Within RPBE on r2SCAN geometries, Cd on Ta's site in TaB2 (P6/mmm) (remark: not checked against measurements) is found to have a solution energy of Cd relative to bulk Cd and bulk Ta of 4.43 eV. Pd substituting for Al (Pd_Al) in hexagonal Ti₂AlC (P6₃/mmc) was studied in RPBE on r2SCAN geometries (remark: not checked against measurements), where its solution energy of Pd relative to bulk Pd and bulk Al equals 0.44 eV. Within DD-PBE0 on r2SCAN geometries, an interstitial Ag atom in amorphous hydrogenated silicon nitride, a-SiN:H, containing 20 at.% H (net charge +2, Fermi energy at midgap, cell average over ground-state sites) (remark: not checked against measurements; the glass is a bond-switching model; charge or spin leaves the guest in some cells; the glass settled further in some cells; the guest binds to a flaw of the glass in some cells) is found to have a formation energy with μ_Ag set to the energy of an isolated Ag atom of 1.59 eV. Ru substituting for Si (Ru_Si) in hexagonal niobium disilicide (P6₂22) was studied in PBEsol on r2SCAN geometries (remark: not checked against measurements), where its solution energy of Ru relative to bulk Ru and bulk Si equals 2.06 eV. Vanadium substituting for Al in cubic platinum dialuminide (Fm3̄m) (chemical-potential range limited by precipitation of the pure elements or by vacancies forming spontaneously, without other compounds as competing phases) was studied in optB86b-vdW on r2SCAN geometries (remark: not checked against measurements), where its dissolution energy of V from bulk V (Pt-rich) equals 0.30 eV and its dissolution energy of V from bulk V (Al-rich) equals 1.63 eV. Within rev-vdW-DF2 on r2SCAN+rVV10 geometries, one N2 molecule in Ga₂O₃ (amorphous) (most favorable site in one cell, center to nearest glass atom 2.36 Å before insertion, shortest contact after insertion 2.37 Å for N–O) (remark: not checked against measurements; a learned potential made the glass) is found to have a solution energy E_sol (gas-phase reference, negative = bound) of 1.01 eV. The B interstitial (Bᵢ) in orthorhombic dinickel silicide (Pnma) (most favorable position, B surrounded by 5 Ni and 3 Si atoms, supplied by B₂H₆ decomposition with H₂ evolution) was studied in r2SCAN meta-GGA (remark: not checked against measurements), where its solution energy without ZPE correction equals 2.27 eV and its ZPE-corrected solution energy equals 1.95 eV. Within r2SCAN on r2SCAN+rVV10 geometries, one Cl2 molecule in TiSi₂O₆ (amorphous) (most favorable site in one cell, center to nearest glass atom 3.06 Å before insertion, shortest contact after insertion 2.50 Å for Cl–O) (remark: not checked against measurements; a learned potential made the glass; for the intact gas, which may also react with the glass) is found to have a solution energy E_sol (gas-phase reference, negative = bound) of 0.03 eV. Within r2SCAN+rVV10 on rescaled r2SCAN geometries, Ar bound to the Al vacancy in tetragonal titanium trialuminide (I4/mmm) (vacancy-trapped Ar, energetically preferred among inequivalent Al sites, 4 Ti and 8 Al nearest neighbours, vacancy creation counted, relative to Ar gas, extracted Al to the pure element) (remark: not checked against measurements) is found to have a solution energy without ZPE correction of 6.15 eV and a ZPE-corrected solution energy (ZPE from r2SCAN) of 6.18 eV. Within r2SCAN meta-GGA, Pt substituting for Al (Pt_Al) in cubic OsAl (Pm3̄m) (remark: not checked against measurements) is found to have a solution energy of Pt relative to bulk Pt and bulk Al of 1.86 eV. an extra Au atom in amorphous MoN (relaxed from the largest voids, mean over sites) was studied in RPBE on r2SCAN geometries (remark: not checked against measurements; a learned potential made the glass), where its heat of solution relative to bulk Au equals 1.92 eV. Within PBEsol on r2SCAN geometries, In substituting for Ru (In_Ru) in cubic RuTi (Pm3̄m) (chemical-potential range limited by precipitation of the pure elements or by vacancies forming spontaneously, without other compounds as competing phases) (remark: not checked against measurements) is found to have a dissolution energy of In from bulk In (Ru-rich) of 2.12 eV and a dissolution energy of In from bulk In (Ti-rich) of 0.61 eV. Bi on a lattice site (Bi_Zr) in hexagonal zirconium (P6₃/mmc) was studied in optB86b-vdW on r2SCAN geometries (remark: not checked against measurements), where its heat of solution of Bi from bulk bismuth equals -0.70 eV. Within RPBE on r2SCAN geometries, interstitial W in Mo3Si (Pm-3n) (remark: not checked against measurements; it pushes an atom of Si off its site) is found to have a heat of solution of W from bulk tungsten of 7.13 eV. One CO molecule in amorphous GeSe2 (at one cell's lowest site, centred 1.74 Å from the nearest atom of the undisturbed glass, closest contact C to Se 3.22 Å) was studied in r2SCAN on r2SCAN+rVV10 geometries (remark: not checked against measurements; a learned potential made the glass; counted from a lower form of the glass), where its solution energy E_sol (gas-phase reference, negative = bound) equals -0.07 eV. O bound to the N vacancy in tetragonal TiTaN₂ (I4₁/amd) (O surrounded by 3 Ta + 3 Ti + 2 N, incl. vacancy formation, μ_O from gaseous O₂, μ_N of the removed atom from elemental N) was studied in r2SCAN meta-GGA (remark: not checked against measurements; the real crystal is probably full of vacancies, unlike this ideal one), where its solution energy without ZPE correction equals -1.47 eV and its ZPE-corrected solution energy equals -1.46 eV. Y on Mo's site in MoN (Pnma) was studied in RPBE on r2SCAN geometries (remark: not checked against measurements; the perfect host can distort, which makes this less sure), where its solution energy of Y relative to bulk Y and bulk Mo equals -0.86 eV. Within RPBE on r2SCAN geometries, Cd substituting for N (Cd_N) in hexagonal niobium(III) nitride (P6̄m2) (chemical-potential range limited by precipitation of the pure elements or by vacancies forming spontaneously, without other compounds as competing phases) (remark: not checked against measurements; a structure wasn't relaxed in its final electronic state) is found to have a dissolution energy of Cd from bulk Cd (Nb-rich) of 9.86 eV and a dissolution energy of Cd from bulk Cd (N-rich) of 11.77 eV. Within r2SCAN meta-GGA, Cd substituting for Si (Cd_Si) in hexagonal pentatitanium trisilicide (P6₃/mcm) (remark: not checked against measurements) is found to have a solution energy of Cd relative to bulk Cd and bulk Si of 3.00 eV. Bi substituting for Rh (Bi_Rh) in cubic rhodium aluminide (Pm3̄m) (chemical-potential range limited by precipitation of the pure elements or by vacancies forming spontaneously, without other compounds as competing phases) was studied in PBEsol on r2SCAN geometries (remark: not checked against measurements; may not be converged with the cell's size), where its dissolution energy of Bi from bulk Bi (Rh-rich) equals 6.24 eV and its dissolution energy of Bi from bulk Bi (Al-rich) equals 4.31 eV. an extra Ga atom in amorphous SiOₓ with x = 1.75 (charge 0, mean over cells' lowest sites) was studied in r2SCAN meta-GGA (remark: not checked against measurements; the glass is a bond-switching model), where its heat of solution relative to bulk Ga equals 2.22 eV and its formation energy with μ_Ga set to the energy of an isolated Ga atom equals -0.62 eV. Ga substituting for N (Ga_N) in hexagonal Ti₂AlN (P6₃/mmc) was studied in r2SCAN meta-GGA (remark: not checked against measurements), where its solution energy of Ga relative to bulk Ga and N₂ equals 7.18 eV. The N interstitial (Nᵢ) in tetragonal ruthenia (P4₂/mnm) (ground-state configuration, N kicks out O and occupies its site, 1 O neighbours, host O off lattice sites, N supplied by NH₃ with H₂ evolved) was studied in r2SCAN meta-GGA (remark: not checked against measurements; run without spin, though r2SCAN would give the crystal moments), where its solution energy without ZPE correction equals 4.94 eV and its ZPE-corrected solution energy equals 4.53 eV. Within r2SCAN+rVV10, one Kr atom in GeS₂ (amorphous) (most favorable site in one cell, center to nearest glass atom 3.35 Å before insertion, shortest contact after insertion 3.43 Å for Kr–S) (remark: not checked against measurements; a learned potential made the glass) is found to have a solution energy E_sol (gas-phase reference, negative = bound) of -0.20 eV and a ZPE correction to E_sol of 0.01 eV. an interstitial Rh atom in densified a-SiO₂ (net charge +3, Fermi energy at midgap, cell average over ground-state sites) was studied in r2SCAN+rVV10 on r2SCAN geometries (remark: not checked against measurements; the glass is a bond-switching model), where its heat of solution relative to bulk Rh equals 9.20 eV and its formation energy with μ_Rh set to the energy of an isolated Rh atom equals 3.41 eV. an added V atom in a-Ta₃₆Si₁₄N₅₀ (relaxation started from the biggest holes in the network, averaged over sites) was studied in RPBE on r2SCAN geometries (remark: not checked against measurements; a learned potential made the glass; the glass settled further at some sites; an estimate, as the glass settled further at some sites), where its heat of solution relative to bulk V equals -0.16 eV. Within RPBE on r2SCAN geometries, interstitial Ag in Ta4N3 (I4/mmm) (vacancy-ordered rock-salt structure) (remark: not checked against measurements) is found to have a heat of solution of Ag from bulk silver of 6.65 eV. The Ir interstitial (Irᵢ) in trigonal tantalum heminitride (P3̄1m) was studied in optB86b-vdW on r2SCAN geometries (remark: not checked against measurements; a lower, disordered structure isn't counted), where its heat of solution of Ir from bulk iridium equals 6.32 eV. an Ru atom inserted into amorphous W₄N (relaxation started from the biggest holes in the network, averaged over sites) was studied in PBEsol on r2SCAN geometries (remark: not checked against measurements; a learned potential made the glass), where its heat of solution relative to bulk Ru equals 1.02 eV. The Re interstitial (Reᵢ) in hexagonal molybdenum monocarbide (P6̄m2) was studied in RPBE on r2SCAN geometries (remark: not checked against measurements; it pushes an atom of Mo off its site), where its heat of solution of Re from bulk rhenium equals 8.87 eV. Bi on Ir's site in IrO2 (P42/mnm) was studied in RPBE on r2SCAN geometries (remark: not checked against measurements), where its solution energy of Bi relative to bulk Bi and bulk Ir equals 0.63 eV. Within r2SCAN meta-GGA, interstitial B in Au (Fm-3m) (most stable site, B next to 6 Au, B taken from B2H6 with release of H2) (remark: this method missed its lab check on heats of solution) is found to have a solution energy without ZPE correction of 2.03 eV and a ZPE-corrected solution energy of 1.68 eV.